Calculated properties

Calculations on Y₂PtSi (P2₁/m, No. 11) with r2SCAN yield a principal EFG component V_zz at the Pt site of 47.1 ×10²¹ V/m² and an electric field gradient asymmetry η at the platinum nucleus of 0.05.